Computed values

ZnGeAsP (Cc) was studied in DFT-r2SCAN (remark: signs depend on the cell's orientation), where its ions' part of the Pockels coefficient (r23) equals 0.57 pm/V, its ions' part of the Pockels coefficient (r13) equals -0.59 pm/V, its ions' part of the Pockels coefficient (r42) equals 0.56 pm/V, its ions' part of the Pockels coefficient (r51) equals -0.58 pm/V, its ions' part of the Pockels coefficient (r11) equals 0.10 pm/V and its ions' part of the Pockels coefficient (r21) equals 0.13 pm/V.

Within DFT-r2SCAN, SrCu2SiS4 (I-42m) (remark: signs depend on the cell's orientation) is found to have an ions' part of the Pockels coefficient (r41) of 1.63 pm/V and an ions' part of the Pockels coefficient (r63) of 0.66 pm/V.

K2Pb2O3 (I213) was studied in DFT-r2SCAN (remark: signs depend on the cell's orientation), where its ions' part of the Pockels coefficient (r41) equals 0.36 pm/V.

Hf7TiO16 (P1) was studied in DFT-r2SCAN (remark: signs depend on the cell's orientation), where its ions' part of the Pockels coefficient (r32) equals 8.12 pm/V, its ions' part of the Pockels coefficient (r31) equals -5.18 pm/V, its ions' part of the Pockels coefficient (r62) equals 4.19 pm/V, its ions' part of the Pockels coefficient (r21) equals 2.97 pm/V, its ions' part of the Pockels coefficient (r11) equals 2.85 pm/V and its ions' part of the Pockels coefficient (r61) equals -2.07 pm/V.

BaSi7P10 (P1) was studied in DFT-r2SCAN (remark: signs depend on the cell's orientation), where its ions' part of the Pockels coefficient (r11) equals 0.55 pm/V, its ions' part of the Pockels coefficient (r32) equals 0.05 pm/V, its ions' part of the Pockels coefficient (r43) equals -0.15 pm/V, its ions' part of the Pockels coefficient (r51) equals -0.01 pm/V, its ions' part of the Pockels coefficient (r13) equals 0.02 pm/V and its ions' part of the Pockels coefficient (r62) equals -0.10 pm/V.

TiP2S6 (R3) was studied in r2SCAN and r2SCAN+rVV10 (remark: signs depend on the cell's orientation), where its ions' part of the Pockels coefficient (r22) equals -3.50 pm/V, its ions' part of the Pockels coefficient (r41) equals 0.69 pm/V, its ions' part of the Pockels coefficient (r13) equals 0.05 pm/V, its ions' part of the Pockels coefficient (r33) equals 0.09 pm/V, its ions' part of the Pockels coefficient (r11) equals -0.05 pm/V and its ions' part of the Pockels coefficient (r51) equals -0.09 pm/V.

Within DFT-r2SCAN, Na3Ca3GaP4 (P63mc) (remark: signs depend on the cell's orientation) is found to have an ions' part of the Pockels coefficient (r13) of 1.17 pm/V, an ions' part of the Pockels coefficient (r33) of -0.48 pm/V and an ions' part of the Pockels coefficient (r51) of 0.70 pm/V.

Within DFT-r2SCAN, Ti2FeNiSb2 (R3m) (remark: signs depend on the cell's orientation) is found to have an ions' part of the Pockels coefficient (r33) of -0.08 pm/V, an ions' part of the Pockels coefficient (r13) of 0.84 pm/V, an ions' part of the Pockels coefficient (r22) of 0.81 pm/V and an ions' part of the Pockels coefficient (r51) of 0.58 pm/V.